Simulation summary

r²SCAN predicts that tetragonal CuMg30ZnO32 (space group P4/mmm, no. 123) has a minimum Mg–O interatomic distance of 2.01 Å, a minimum Cu–O interatomic distance of 2.07 Å and a minimum Zn–O interatomic distance of 2.13 Å.
r²SCAN gives orthorhombic La2Ni4Al3 (space group Cmce, no. 64) a minimum Ni–Al interatomic distance of 2.46 Å and a minimum La–Ni interatomic distance of 2.66 Å.
r²SCAN gives monoclinic Sc4SbTeSe2 (space group P2/m, no. 10) a minimum Sc–Se interatomic distance of 2.70 Å, a minimum Sc–Sb interatomic distance of 2.90 Å and a minimum Sc–Te interatomic distance of 2.97 Å.
r2SCAN+rVV10 gives monoclinic Y6Si2AsTe3 (space group C2/m, no. 12) a minimum Y–Si interatomic distance of 2.83 Å, a minimum Y–As interatomic distance of 2.89 Å and a minimum Y–Te interatomic distance of 3.12 Å.